compound; space group; case; method; remark; energy of formation [eV per atom]
Sr2AuP; R3m; -; DFT-HSE06; -; -0.91
Mn2FeCo; Imm2; -; DFT-PBEsol; -; 0.09
W2GePt3; Cm; -; DFT-r2SCAN; -; -0.06
Mo3IrN; Pm-3m; -; PET-OMat-S (machine-learned potential); -; -0.27
BiMoN3; Ama2; -; DFT (LDA); -; -0.13
Li2MgCdBi2; P-4m2; -; DFT-HSE06; -; -0.44
Sr4TeSe3; I4/mmm; -; AM05; doubtful: it includes the strain energy of another functional's geometry; -1.92
MgSc2GeO6; R3; -; DFT-r2SCAN; -; -3.09
La2Co2Pb; R-3m; -; DFT-r2SCAN; -; 0.13
Co3Ag2Cu2; I4mm; -; DFT-PBEsol; -; 0.24
FeSnPb; Ima2; -; DFT-PBEsol; -; 0.15
Hf2IrPdSi2; P21/c; -; DFT-r2SCAN; -; -1.06
Hf3BN2; Immm; -; revTPSS; doubtful: it includes the strain energy of another functional's geometry; -1.52
TaCoNi2; I4/mmm; -; MS-B86bl; doubtful: it includes the strain energy of another functional's geometry; -0.26
TaIr3Al2; P4/mmm; -; SG4; -; -0.86
C6H6Se4; P21; -; r2SCAN+D3(BJ); -; 0.20
Fe12Ga2SiGe; I4/mmm; FM spin arrangement; DFT-PBEsol; -; -0.19
Tl2Ag2SeS; I-4m2; -; DFT-PBEsol; -; -0.20
Sn3ZnSe4; R-3m; -; DFT-r2SCAN; -; -0.41
V4Au; Fmmm; -; PET-OMat-S (machine-learned potential); -; 0.00
Y2IrZn; P4/mmm; -; DFT-HSE06; -; -0.68
Ge2Pb3ZnO6; P4mm; -; r2SCAN+rVV10; -; -1.16
LuTi3C3; Cc; -; DFT-r2SCAN; -; -0.68
SnZnGe2O6; R3; -; DFT (LDA); doubtful: it includes the strain energy of another functional's geometry; -1.80